RPBE predicts that NbN (niobium nitride) in No. 225 (in uniaxial strain normal to (110), lateral lattice held) (remark: in r2SCAN the structure is unstable, or nearly so, even before it's strained) has a tensile stress (true) at 36% extension of 43.4 GPa, a tensile stress (true) at 39% extension of 43.2 GPa, a tensile stress (true) at 42% extension of 42.7 GPa and a tensile stress (true) at 45% extension of 42.1 GPa.

r2SCAN meta-GGA predicts that Ru in Fm-3m (in tension along [221], other stresses relaxed) (remark: past the first instability in r2SCAN) has a tensile stress (true) at 5% extension of 23.3 GPa, a tensile stress (true) at 7.5% extension of 31.7 GPa, a tensile stress (true) at 10% extension of 38.2 GPa, a tensile stress (true) at 12.5% extension of 42.3 GPa, a tensile stress (true) at 15% extension of 43.4 GPa and a tensile stress (true) at 16.2% extension of 42.8 GPa.

RPBE predicts that an ordered alloy with Al on 1 of 16 W sites in W in Im-3m (neutral W15Al cell of symmetry Pm-3m, in tension along [100], other stresses relaxed) has a tensile stress (true) at 1% extension of 3.45 GPa, a tensile stress (true) at 2.5% extension of 8.16 GPa, a tensile stress (true) at 5% extension of 14.7 GPa, a tensile stress (true) at 7.5% extension of 19.5 GPa, a tensile stress (true) at 10% extension of 22.1 GPa and a tensile stress (true) at 12.5% extension of 23.2 GPa.

RPBE predicts that NbAl3 (niobium trialuminide) in No. 139 (D022 structure, under a constant hydrostatic pressure of 4 GPa, in tension along [001], other stresses relaxed, stress and strain counted from the hydrostatic state) (remark: past the first instability in r2SCAN) has a tensile stress (true) at 17.5% extension of 30.0 GPa, a tensile stress (true) at 20% extension of 31.4 GPa, a tensile stress (true) at 22.5% extension of 32.3 GPa, a tensile stress (true) at 25% extension of 32.6 GPa, a tensile stress (true) at 27.5% extension of 32.5 GPa and a tensile stress (true) at 30% extension of 32.1 GPa.

DFT (PBEsol) predicts that TiAl3 (titanium trialuminide) in No. 139 (D022 structure, in tension along [001], other stresses relaxed) has a tensile stress (true) at 1% extension of 2.07 GPa, a tensile stress (true) at 2.5% extension of 5.09 GPa, a tensile stress (true) at 5% extension of 9.72 GPa, a tensile stress (true) at 7.5% extension of 13.7 GPa, a tensile stress (true) at 10% extension of 17.1 GPa and a tensile stress (true) at 12.5% extension of 19.8 GPa.

r2SCAN meta-GGA predicts that ZrAl3 in I4/mmm (D023 structure, in tension along [110], other stresses relaxed) has a tensile stress (true) at 1% extension of 2.35 GPa, a tensile stress (true) at 2.5% extension of 5.50 GPa, a tensile stress (true) at 5% extension of 9.86 GPa, a tensile stress (true) at 7.5% extension of 13.1 GPa, a tensile stress (true) at 10% extension of 15.4 GPa and a tensile stress (true) at 12.5% extension of 16.9 GPa.

r2SCAN meta-GGA gives an ordered alloy with Cu substituting for 1 of 16 Mo atoms in Mo (molybdenum) in No. 229 (neutral Mo15Cu cell of symmetry Pm-3m, in tension along [100], other stresses relaxed) a tensile stress (true) at 12.5% extension of 25.1 GPa, a tensile stress (true) at 13.8% extension of 24.7 GPa and a tensile stress (true) at 15% extension of 23.9 GPa.

r2SCAN meta-GGA gives an ordered alloy with Bi substituting for 1 of 16 Cu atoms in Cu (copper) in No. 225 (neutral Cu15Bi cell of symmetry Im-3m, in tension along [110], other stresses relaxed) a tensile stress (true) at 1% extension of 1.03 GPa, a tensile stress (true) at 2.5% extension of 2.22 GPa, a tensile stress (true) at 5% extension of 3.27 GPa, a tensile stress (true) at 6.2% extension of 3.51 GPa, a tensile stress (true) at 6.9% extension of 3.54 GPa and a tensile stress (true) at 7.5% extension of 3.52 GPa.

r2SCAN meta-GGA gives InP in P63mc (wurtzite structure, in tension along [10-10], other stresses relaxed) a tensile stress (true) at 15% extension of 11.5 GPa, a tensile stress (true) at 17.5% extension of 12.2 GPa, a tensile stress (true) at 18.4% extension of 12.3 GPa, a tensile stress (true) at 20% extension of 12.1 GPa and a tensile stress (true) at 22.5% extension of 10.4 GPa.

DFT (PBEsol) predicts that CuI (copper iodide) in No. 216 (in tension along [100], other stresses relaxed) (remark: past the first instability in r2SCAN) has a tensile stress (true) at 60% extension of 16.0 GPa, a tensile stress (true) at 62.5% extension of 15.9 GPa, a tensile stress (true) at 65% extension of 15.7 GPa and a tensile stress (true) at 67.5% extension of 15.3 GPa.

DFT (PBEsol) predicts that Be in P63/mmc (in tension along [10-10], other stresses relaxed) has a tensile stress (true) at 15% extension of 30.3 GPa, a tensile stress (true) at 17.5% extension of 31.4 GPa, a tensile stress (true) at 20% extension of 31.7 GPa, a tensile stress (true) at 22.5% extension of 31.6 GPa and a tensile stress (true) at 25% extension of 31.0 GPa.

r2SCAN meta-GGA gives CoAl in Pm-3m (in tension along [110], other stresses relaxed) (remark: run without spin, though a magnetic state lies lower at the highest stress) a tensile stress (true) at 1% extension of 3.50 GPa, a tensile stress (true) at 2.5% extension of 8.50 GPa, a tensile stress (true) at 5% extension of 16.0 GPa, a tensile stress (true) at 7.5% extension of 22.4 GPa and a tensile stress (true) at 10% extension of 27.7 GPa.

r2SCAN meta-GGA predicts that ZrSi2 (zirconium disilicide) in No. 63 (C49 structure, axes c < a < b, in tension along [001], other stresses relaxed) (remark: past the first instability in r2SCAN) has a tensile stress (true) at 10% extension of 18.2 GPa, a tensile stress (true) at 12.5% extension of 20.6 GPa, a tensile stress (true) at 15% extension of 22.8 GPa, a tensile stress (true) at 17.5% extension of 25.1 GPa, a tensile stress (true) at 20% extension of 26.7 GPa and a tensile stress (true) at 22.5% extension of 27.8 GPa.

DFT (PBEsol) gives AlAs (aluminum arsenide) in No. 216 (under a constant hydrostatic pressure of 4 GPa, in tension along [100], other stresses relaxed, stress and strain counted from the hydrostatic state) (remark: past the first instability in r2SCAN) a tensile stress (true) at 27.5% extension of 24.1 GPa, a tensile stress (true) at 29% extension of 24.4 GPa, a tensile stress (true) at 30% extension of 24.3 GPa, a tensile stress (true) at 31.2% extension of 23.7 GPa and a tensile stress (true) at 32.5% extension of 22.9 GPa.

DFT (PBEsol) gives BAs in F-43m (in tension along [221], other stresses relaxed) a tensile stress (true) at 15% extension of 29.5 GPa, a tensile stress (true) at 17.5% extension of 30.1 GPa, a tensile stress (true) at 18.8% extension of 29.6 GPa and a tensile stress (true) at 20% extension of 28.1 GPa.

r2SCAN meta-GGA predicts that SiC (silicon carbide) in No. 216 (in uniaxial strain normal to (100), lateral lattice held) (remark: past the first instability in r2SCAN) has a tensile stress (true) at 33% extension of 94.7 GPa, a tensile stress (true) at 36% extension of 95.6 GPa, a tensile stress (true) at 39% extension of 94.0 GPa and a tensile stress (true) at 42% extension of 90.3 GPa.

DFT (PBEsol) predicts that VAl3 (vanadium trialuminide) in No. 139 (D022 structure, in tension along [001], other stresses relaxed) (remark: past the first instability in r2SCAN) has a tensile stress (true) at 17.5% extension of 28.5 GPa, a tensile stress (true) at 20% extension of 29.9 GPa, a tensile stress (true) at 22.5% extension of 30.7 GPa, a tensile stress (true) at 25% extension of 31.0 GPa, a tensile stress (true) at 27.5% extension of 30.9 GPa and a tensile stress (true) at 30% extension of 30.4 GPa.

RPBE predicts that PtCoO2 (platinum cobalt oxide) in No. 166 (delafossite structure, in tension along [10-10], other stresses relaxed) has a tensile stress (true) at 1% extension of 2.34 GPa, a tensile stress (true) at 2.5% extension of 5.70 GPa, a tensile stress (true) at 5% extension of 11.0 GPa, a tensile stress (true) at 7.5% extension of 15.8 GPa, a tensile stress (true) at 10% extension of 20.1 GPa and a tensile stress (true) at 12.5% extension of 23.5 GPa.